{"compound": "LaZr2Pd2", "space_group": "I4/mmm", "method": "HSE06", "remark": "doubtful: it includes the strain energy of another functional's geometry", "formation enthalpy [eV/atom]": -0.56}
{"compound": "ErSeBr", "space_group": "Pmmn", "system": "on the lattice of ErSeI", "method": "HSE06+D3(BJ)", "largest local magnetic moment (spin contribution) [μB]": 2.995}
{"compound": "W2Ru7Co3", "space_group": "Pm", "method": "r2SCAN", "density of states within about 0.4 eV of the Fermi energy [states/eV per atom]": 0.866, "degree of spin polarisation around EF [%]": -8.52, "largest local magnetic moment (spin contribution) [μB]": 1.575}
{"compound": "MnIrCoAl", "space_group": "P4/nmm", "system": "+2.4% uniaxial strain along [001], other dimensions held", "method": "PET-OMat-S (machine-learned potential)", "strain energy [meV atom⁻¹]": 5.659, "uniaxial tensile stress (negative in compression) [GPa]": 5.624}